| Compound | Symmetry | Functional | D(E) averaged from about 0.2 eV below to about 0.2 eV above EF [states/eV per atom] |
|---|---|---|---|
| HfTiN | Cmmm | TPSS | 0.455 |